Calculated properties

Calculations on CsLiAlF5 in Imma with BSE on r2SCAN yield a X-ray linear dichroism (XLD) at the lithium K edge of 20.50 Mb and an energy of the first Li K-edge peak below the conduction band minimum (BSE) of 3.4 eV.